[r2SCAN] LiCa2Al3 (R-3m, rhombohedral): volume per atom = 21.8 A^3/atom
[the study of a defect (r²SCAN, against HSE06's band edges)] GaAl3N4 (Pm, monoclinic), Si_Al defect: ΔHf of the defect at EF = E_VBM + Eg/2 in its most favorable growth limit = -0.23 eV
[linear response in r²SCAN] Zr5Si3N (P6_3/mcm, hexagonal): electron-phonon coupling parameter λel-ph = 0.45
[r2SCAN] V6Mo5Rh (Immm, orthorhombic): net magnetization = 0.00 Bohr magnetons per atom
[r²SCAN+rVV10] Cu2ZnSiSe3S (P1, triclinic): ΔEf = -0.53 eV/atom
[r2SCAN] double perovskite Ba2InTaO6, (100) slab: surface energy per unit area = 1.20 J/m^2
[HSE06] Ag2CdGeTe2S2 (C2): theoretical energy gap = 1.05 eV
[r²SCAN+rVV10] CaTe (F-43m, cubic): calculated density = 3.19 g cm⁻³, E_coh per atom = 3.96 eV/atom [experimental value: CaTe (B1, Fm-3m): density 4.33 g/cm³; CaTe (Fm-3m): cohesive energy 662 kJ/mol, or 3.43 eV per atom (heats of formation)]
[G0W0 with spin-orbit coupling] HgZnS2 (R3m, rhombohedral): theoretical energy gap = 1.48 eV
[r2SCAN] Sc6Sn2O (P-3m1, trigonal), (02-21) slab: surface energy per unit area = 1.12 J/m^2
[r²SCAN, from the optical spectrum] Ta4AlC3 (P63/mmc): free-carrier plasma frequency ωp = 3.53 eV
[r²SCAN, with independent particles] HoFeCoGe2 (I-4m2): imaginary refractive index k of the film at 365 nm = 2.16, optical constant n of the film at a wavelength of 365 nm = 2.68